r²SCAN predicts that BaNi₅P₃ (Cmcm, #63) has a real part of the dielectric function at 633 nm of -1.7 and an optical dielectric constant (imaginary part, 633 nm) of 19.
r2SCAN+rVV10 gives CaAl₂Te₄ (I422, #97) a dNN(Al–Te) of 2.63 angstrom and a dNN(Ca–Te) of 3.42 angstrom.
r²SCAN gives YPdCu₂Ga₄ (R-3m, #166) a bare intraband plasma frequency ħω_p of 5.36 eV, a minimum unscreened plasma energy over polarizations of 3.68 eV, a lowest plasmon excitation energy of 14.25 eV, a solar absorptance of an opaque sample of 39 %, a daylight transmission at 10 nm thickness of 23 % and a width of the hyperbolic frequency range of 0.00 eV.
r2SCAN+rVV10 predicts that C₂₈H₁₆N₁₀NiS₄ (I-4, #82) has an electron effective mass for density of states calculations of 2.9 m0, a 300 K effective density of conduction-band states NC of 1.3e+20 per cm³, an energy separation to the next conduction band of the same spin of 0.05 eV, an exchange splitting between the conduction band minima of the two spin channels of 0.09 eV, a density of states effective mass of holes of 11 m0 and an effective valence band density of states (300 K) of 8.7e+20 per cm³.